Calculated properties

* GeSb2Se4, 2D sheet: LDA (remark: doubtful) ionization energy 5.75 eV